Calculated properties

Calculations on HfCs2BrCl4I in I4mm with r²SCAN yield a calculated band gap E_g of 3.44 eV.
Calculations on Sc3Zr in Pmmn with WC yield a calculated band gap E_g of 0.00 eV.
With r2SCAN+rVV10, we obtain for Ge2SeTe in Pmc21 a calculated band gap E_g of 0.72 eV.
With r2SCAN+SOC, we obtain for the (110) surface of intermetallic Ti3Zn2Ga in P4/mmm (slab thickness = 7.9 Å) a calculated band gap E_g of 0.00 eV.
With HSE06, we obtain for In2Al3P4Sb in R3m a calculated band gap E_g of 1.27 eV.
With HISS+SOC, we obtain for the (11-20) surface of calcium lanthanum phosphide (CaLa2P) in R-3m (slab thickness = 6.0 Å) a calculated band gap E_g of 0.00 eV.
Calculations on V2MgO2F8 in C2/m with LDA yield a calculated band gap E_g of 3.33 eV.
With WC, we obtain for rubidium rhodium fluoride (Rb2RhF6) in P-3m1 a calculated band gap E_g of 0.00 eV.
Calculations on the (11-20) surface of NbRuGe in P-6m2 (10.6 Å film) with HSE12 yield a calculated band gap E_g of 0.00 eV.
Calculations on a (110) thin film of intermetallic Hf2RhZn (approx. thickness 9 Å, Cu instead of the outermost Rh) with optB88-vdW yield a calculated band gap E_g of 0.00 eV.
With PBEsol, we obtain for Sr2OSe in Cmcm a calculated band gap E_g of 1.86 eV.
With HISS, we obtain for the (110) surface of intermetallic CoPd4Al5 in P4/mmm (slab thickness = 4.2 Å) a calculated band gap E_g of 0.00 eV.
Calculations on the (110) surface of Ti4Ga5Sn in P4/m (9.0 Å film) with HSE06 yield a calculated band gap E_g of 0.00 eV.
With HSE06+D3, we obtain for NbSe2H in R3m a calculated band gap E_g of 2.02 eV.
With r²SCAN, we obtain for the (11-20) surface of strontium bismuth oxide (SrBi2O6) in P-31m (slab thickness = 5.6 Å) a calculated band gap E_g of 1.33 eV. Measurements on bulk SrBi2O6 (PbSb2O6 type, P-31m) find a band gap of 1.93 eV.
Calculations on the (001) surface of Ca2BN2F in Pnma (slab thickness = 5.0 Å) with r2SCAN+D4 yield a calculated band gap E_g of 1.40 eV.